formula  space group  case  functional  remark  result
Ga1 Pu3  Pm-3m, no. 221  -  SevenNet-0 (machine-learned potential)  not the ground state  cell volume per atom 28 A^3/atom
Br5 Na3 Tl2  C2/m, no. 12  -  PET-MAD-S 1.6 (machine-learned potential)  -  incompressibility 19 GPa
Pt1 Rh1 Si2 Y1  I-4m2, no. 119  neutral Si on the Rh site (Si_Rh), 25-site supercell, all Δμ = 0 relative to the elemental phases  DFT (PBEsol)  -  defect formation enthalpy ΔH_f 2.0 eV
Cd1 Cu2 Se3 Sn1 Te1  Cm, no. 8  Ni replacing Cu (Ni_Cu), 12.5% Ni doping  DFT (PBEsol)  doubtful: the moment doesn't fit the electron count, so bands are partly filled on this k-mesh  theoretical HOMO-LUMO energy gap ΔE_HL 0.000 eV
BaHfV2O8  P-3m1  W substituting for V, 1 in 6  MS0  -  theoretical widest gap in the density of states around E_F 3.434 eV; theoretical HOMO-LUMO energy gap ΔE_HL 0.000 eV
Ag1 Pt1 Rh1  P4/nmm, no. 129  -  rev-vdW-DF2  -  average DOS within approximately ±0.4 eV of the Fermi level 0.975 states/eV per atom
C1 Se1 Ti1 Zr1  P63mc, no. 186  neutral Ti on the Zr site (Ti_Zr), 32-atom supercell  r2SCAN meta-GGA  -  average DOS within approximately ±0.4 eV of the Fermi level 0.296 states/eV per atom
As1 Ca2 H1  Cmcm, no. 63  neutral H self-interstitial (H_i), 32-site supercell, all Δμ = 0 relative to the elemental phases  DFT (PBEsol)  -  defect formation enthalpy ΔH_f 1.0 eV
Co1 Ru1 Ta1 Zn1  F-43m, no. 216  (110)-oriented surface, d_slab = 12.7 Å  r2SCAN meta-GGA  -  nearest-neighbor distance averaged over all atoms 2.532 Å; slab thickness d between the centres of the outermost atoms 11.09 Å; minimum interatomic distance 2.457 Å
MoW3S4Se4  Pm  -  HSE06+D3  -  volumetric mass density 7.925 g/cm^3; nearest-neighbor distance averaged over all atoms 2.426 Å; a 5.534 Å; b lattice parameter 3.203 Å; unit-cell parameter c 12.90 Å; angle β between the conventional lattice vectors a and c 90.06 degrees
2H-TaS2  P63/mmc, no. 194  Si replacing S (Si_S), 1 of 16 replaced  HISS+SOC  -  average DOS within approximately ±0.4 eV of the Fermi level 0.407 states/eV per atom
Cl2 Hg1 O2 Pb2  C2/m, no. 12  -  r2SCAN meta-GGA  -  a 11.90 Å; b lattice parameter 3.927 Å; unit-cell parameter c 7.976 Å; volumetric mass density 7.646 g/cm^3; nearest-neighbor distance averaged over all atoms 2.427 Å; angle β between the conventional lattice vectors a and c 123.2 degrees